Computed values

- CaZr2N3 (10-13) (P-3m1): DFT-r2SCAN vacuum work function 2.20 eV
- AuCu3-type LuGa3 (221): DFT-PBEsol vacuum work function 3.94 eV
- Rh5Si3 (Pbam), (101) surface: DFT-r2SCAN vacuum work function 4.39 eV
- Au2Be (012) (Pnnm): DFT-r2SCAN vacuum work function 4.86 eV